formula	space group	method	modulus of rigidity (G) [GPa]	Young's modulus (Y) [GPa]	Poisson ratio	mass density [g/cm^3]	bulk modulus −V(∂P/∂V) [GPa]	universal anisotropy index A^U
Zr3C2S	P63/mmc	DFT (r2SCAN)	131	319	0.22	6.19	187	0.02
monoclinic SrZnSb	No. 12	r2SCAN+rVV10	20.4	52.9	0.29	5.22	42.0	1.6
orthorhombic SrMgCuGa₂	No. 44	DFT (r2SCAN)	32.4	81.5	0.26	5.00	56.3	0.27
monoclinic Ca₂TiSn₂O₈	No. 12	DFT (r2SCAN)	53.8	141	0.31	4.74	122	0.66
double perovskite Ca₂MgIrO₆	-	DFT (r2SCAN)	78.4	200	0.27	5.69	148	0.07
orthorhombic TaIrB₃	No. 63	DFT (r2SCAN)	160	412	0.29	14.1	328	0.07
cubic CrCoRuGa	No. 216	DFT (r2SCAN)	112	283	0.27	9.31	201	0.48
monoclinic MgNiAl₃	No. 11	DFT (r2SCAN)	46.0	117	0.28	3.36	86.6	0.75